Calculated properties

Tl2CdSe2 (Ibam) by r2SCAN+rVV10 => heat of formation -0.49 eV atom⁻¹
RbLi2FeF6 (R-3) by r2SCAN+U => V/N 14.8 Å^3/atom
sodium niobate (P4mm) by r2SCAN+U => heat of formation -2.81 eV atom⁻¹; vs observed: NaNbO3 (Pbcm): formation enthalpy -1315.9 kJ/mol (298 K)
LaMn3Cr4O12 (C2/c) by r2SCAN+U => V/N 11.2 Å^3/atom
TiCoBe2 (F-43m), NSP calculation by r²SCAN => computed electronic band gap 0.00 eV
NbCoAs (Pnma), compare: mixture by PBE against the same mixture => formation energy from competing phases (GGA-PBE) -63 meV per atom
ScTh2PS4 (Pbam) by r²SCAN => net magnetic moment μ 0.00 Bohr magnetons per atom
Pb2CoVO5 (Pnma), j: 0.3, double counting: following, kelvin: 600 by PBEsol+DMFT at 600 K with J = 0.3 eV, paramagnetic => computed paramagnetic-phase band gap from dynamical mean-field theory 0.0 eV, largest screened local moment along one axis from paramagnetic DMFT 2.8 Bohr magnetons, largest instantaneous local magnetic moment along one axis from DMFT 2.85 Bohr magnetons
Tl5O2I (P21/m) by r2SCAN+rVV10 => crystal density 9.01 g/cc, cohesive energy (E_coh) 3.02 eV atom⁻¹
SnBiAsTe (R3m) by rev-vdW-DF2 => computed electronic band gap 0.00 eV
YCu4Mn3O12 (Im-3) by r²SCAN => net magnetic moment μ 0.00 Bohr magnetons per atom
BaBeSi2O6 (P2_1) by G₀W₀@r2SCAN, before the exciton => one-shot GW bandgap before subtracting the exciton binding energy 8.50 eV
LaNb6Se8 (R-3) by PBE => heat of formation -0.91 eV atom⁻¹
TaTcP (Pnma) by r²SCAN => crystal density 11.97 g/cc, decomposition energy ΔEd (compound minus competing phases) 26 meV per atom, cohesive energy (E_coh) 6.59 eV atom⁻¹, total DOS at the Fermi energy 0.57 per eV per atom
FeAlF6 (Fm-3m) by r²SCAN => V/N 12.9 Å^3/atom
BaZn4Ge4 (I4/m) by r²SCAN => heat of formation -0.07 eV atom⁻¹
lutetium oxyselenide (P-3m1) by r2SCAN+rVV10 => V/N 16.0 Å^3/atom
YOs (Pm-3m) by r²SCAN => computed electronic band gap 0.00 eV
CoCl2·2H2O (C2/m) by r2SCAN+rVV10 => crystal density 2.63 g/cc, decomposition energy ΔEd (compound minus competing phases) 1 meV per atom, cohesive energy (E_coh) 3.60 eV atom⁻¹; vs observed: density 2.477 g/cm³ (298 K, specific gravity 25/25 C)
SrPt5Te (P4/mmm) by r²SCAN => V/N 19.0 Å^3/atom
Pb3HgBr6 (P2_1/m) by HSE06 => computed smallest direct band-gap energy Eg,dir 3.06 eV
LiVF3 (Cmc21) by r2SCAN+U => site magnetic moment (max.) 2.22 Bohr magnetons, magnetic polarization J 0.00 T, energy of the lowest non-ferromagnetic order relative to the ferromagnetic state -55.2 meV per magnetic atom
Ca2MgP2 (Pmmn) by r²SCAN => crystal density 2.37 g/cc, decomposition energy ΔEd (compound minus competing phases) 66 meV per atom, cohesive energy (E_coh) 3.71 eV atom⁻¹
LaHO (Pnma) by PBE => V/N 14.9 Å^3/atom
Tl3CdF5 (P4/nmm) by r2SCAN+rVV10 => V/N 18.7 Å^3/atom
Cd5OS4 (I-4m2) by r²SCAN => V/N 23.1 Å^3/atom
scandium monosulfide (P6_3/mmc) by PBE => bulk modulus K 98 GPa
MnPd3O4 (Cmmm) by r2SCAN+U => crystal density 7.17 g/cc, decomposition energy ΔEd (compound minus competing phases) 81 meV per atom
Mn5B3 (I4/mcm) by PBE => net magnetic moment μ 0.88 Bohr magnetons per atom
scandium hydroxide (R-3) by r2SCAN+rVV10 => V/N 8.6 Å^3/atom
FePtSb (F-43m) by PBE => net magnetic moment μ 0.00 Bohr magnetons per atom
Rb2MgSnS4 (C2) by r2SCAN+rVV10 => net magnetic moment μ 0.00 Bohr magnetons per atom